DFT results

According to r2SCAN, MgZnSnO4 (magnesium zinc tin oxide) in Imma, no. 74 has a heat of formation of -2.12 eV atom⁻¹.